ZrO<sub>2</sub> (Pca2₁) doped with Sn at 3.12% of the cation sublattice, 0 GPa, one Zr<sub>31</sub>SnO<sub>64</sub> quasirandom supercell, lowest of the unconstrained ferroelectric switching paths found, 32 formula units
functional: r2SCAN meta-GGA
remark: not checked against measurements
ferroelectric switching barrier: 36.9 meV per formula unit

free pair of neutral indium and lanthanum atoms, lowest state found, E(AB) − E(A) − E(B)
functional: scalar-relativistic MP2
remark: not checked against measurements
pair potential V(r) at r = 2.8 Å: -1.387 eV

1T-palladium ditelluride
functional: DFT (PBEsol)
remark: without dispersion, so weakly bound layers or chains may lie too far apart
lattice parameter a: 4.041 Å
unit-cell edge length c: 5.068 Å
expt.: a = 4.037, c = 5.132 Å (merenskyite)

BaAl<sub>2</sub> in #227, structure optimized with r2SCAN
functional: r2SCAN + SOC + Boltzmann transport with a constant relaxation time
remark: the same calculation in r2SCAN missed its lab check on Hall coefficients for a constant mean free path; the mean Hall coefficient's sign depends on the scattering that is assumed
ordinary Hall coefficient for ω<sub>cτ</sub> ≪ 1 at 295 K (R<sub>H</sub> < 0 for electrons): -0.424 ×10⁻¹⁰ m³/C

2H-aluminium nitride, Ge<sub>Al</sub>, defects of charge +1 at 1×10²⁰ cm⁻³, no scattering by free electrons or holes, mean over crystal directions
functional: r2SCAN + T-matrix and Boltzmann transport
remark: this method missed its lab check on dopants that give free carriers; the defect's scattering is probably a little low
phonon thermal conductivity at 300 K with mean free paths limited to 20 nm by boundary scattering: 30.8 W/mK
phonon thermal conductivity at 300 K with mean free paths limited to 100 nm by boundary scattering: 67.5 W/mK
phonon thermal conductivity at 300 K with mean free paths limited to 1000 nm by boundary scattering: 119 W/mK

dimerized Ge(100)-(2×1) slab with one Ge–OH and one Ge–H bond per dimer (all Ge–OH on the same side of the row), band of the rock of CH3 bonded to C (mixed with the rock of CH3 bonded to N; the highest in wavenumber of 3 such; 4 modes per cell) at the reacting site after the step O-H* + Hf(NEtMe)4 → O-Hf(NEtMe)3* + HNEtMe, supercell cross-section 1.3 nm²
functional: rev-vdW-DF2
remark: not checked against measurements; the product may have lower forms
I<sub>IR</sub> per cell (E ⊥ surface): 11 km/mol

β-Si3N4(0001) with 6.0 NH2 and 6.0 NH per nm², band of the N-H stretch of hydrogen-bonded NH2 bonded to two Si (the lower in wavenumber of 2 such; one mode per cell) at the reacting site before the step N-MoF5* + N2H4 → N-MoF4(NHNH2)* + HF (earlier: MoF6 binds at N-H and loses F as HF; one surface proton had also moved), 1.5 nm² cell
functional: r2SCAN+rVV10
remark: not checked against measurements
I<sub>IR</sub> per cell (E ⊥ surface): 5.6 km/mol

interstitial N at the Σ3 (112)[1-10] symmetric tilt grain boundary in CsCl-type NiAl, one solute atom per 0.80 nm²
functional: DFT (PBEsol)
remark: not checked against measurements
Rice-Wang change in cleavage work per impurity atom (negative when embrittling), impurity at its minimum-energy site on either cleaved surface: -1.02 eV

clean (111) surface of copper, surface Cu atom (bonded to H and 9 Cu, and to Si of the adsorbate; level with the adsorbate-free surface's top heavy atom; one of 2 alike) beside intact adsorbed Si2H6, surface concentration Γ = 1.14 nm⁻²
functional: r2SCAN on r2SCAN+rVV10 geometries
remark: partly dissociated, with a bond stretched by over 18%; at best metastable, as a reacted form is lower
Q<sub>Bader</sub> of Cu (ground state): 0.01 e
QTAIM charge of Cu in the presence of the core hole, including the hole's charge: 0.53 e
spread of the Cu 2p3/2 initial-state shifts across like atoms (highest minus lowest): 0.06 eV

the gas-phase reaction WF6 + Si(OH)(NH2)3 → W(OSi(NH2)3)F5 + HF, second reactant: a molecular model of a silanol on nitride; surface modeled: silicon nitride
functional: transition-state theory with Eckart tunneling on PBE0-D3(BJ)//ωB97X-D3(BJ)
remark: not checked against measurements
log10 k at 100 °C (high-pressure limit, k in cm³ molecule⁻¹ s⁻¹): -21.1
log10 k at 200 °C (high-pressure limit, k in cm³ molecule⁻¹ s⁻¹): -19.9
log10 k at 300 °C (high-pressure limit, k in cm³ molecule⁻¹ s⁻¹): -19.1
log10 k at 400 °C (high-pressure limit, k in cm³ molecule⁻¹ s⁻¹): -18.5

wurtzite GaN in P63mc, Fe on Ga's site next to a vacancy of Ga, charge -2, spin 3, about C1 symmetry, nucleus: Ga with 4 N at 1.90 to 1.96 Å, 3.17 Å from the atom with the most spin
functional: PBEsol on HSE06 geometries
remark: not a gapped ground state in this method
e²qQ/h for ⁶⁹Ga: -16.1 MHz
spin-up minus spin-down electron count in the atom's Voronoi cell: 0.013 electrons

CoSi in P213, free-standing 1.75 nm thick (100) film, 32 atomic layers, both faces Co/Si-terminated and cut 0.87 Å above the next Co/Si layer
functional: r2SCAN meta-GGA
remark: magnetic here, unlike the bulk, perhaps spuriously; functionals differ widely on its moments
maximum atomic magnetic moment: 0.85 Bohr magnetons
minimum atomic magnetic moment m<sub>min</sub> (negative when opposite to the largest moment): -0.16 Bohr magnetons
summed site magnetic moments Σm_i per 32-atom cell: 3.06 Bohr magnetons